According to HISS+SOC, Mg$_3$ZrPt$_4$ intermetallic (Im-3m) has a computed E$_{gap}$ of 0.00 eV. According to SCAN, VMoC (P31m) has a computed E$_{gap}$ of 0.00 eV. Measurements on VMoC (hexagonal) find a band gap of 0 eV (a metal, no gap). At the TM level, MgAlIn$_2$ intermetallic (F222) shows a computed E$_{gap}$ of 0.00 eV. At the HSE06 level, SrCa5O6 (C2/m) (-0.5% biaxial strain in the (001) plane) shows a computed E$_{gap}$ of 5.18 eV. According to HSE06, tetragonal Cu2HgSnTe4 (I-42m, tetragonal) (under +0.75% shear between [110] and [001]) has a computed E$_{gap}$ of 0.36 eV. According to HSEsol, LaTaAs (lanthanum tantalum arsenide) (P4/nmm) (using the LaZrAs cell parameters) has a computed E$_{gap}$ of 0.00 eV. At the HSE06+D3(BJ) level, Au$_4$S$_4$I$_3$Br (P1) shows a computed E$_{gap}$ of 0.85 eV. According to rMS-RPBEl, Pd$_2$B (palladium boride) (P6$_3$/mmc) has a computed E$_{gap}$ of 0.00 eV. According to HSE06, HfMo$_2$Si$_2$C$_5$ (P3m1) (using the TiMo$_2$Si$_2$C$_5$ cell parameters) has a computed E$_{gap}$ of 0.00 eV. At the HSE06 level, Al$_4$SiGe$_3$P$_4$ (Cm) (+2% biaxial strain in (001), no Poisson relaxation) shows a computed E$_{gap}$ of 1.14 eV. At the DD-RSH-CAM level, Ba$_2$Ca$_2$SiGeSe$_8$ (Pm) shows a computed E$_{gap}$ of 3.23 eV. At the B3PW91 level, PdSiS$_3$ (C2/m) shows a computed E$_{gap}$ of 2.69 eV.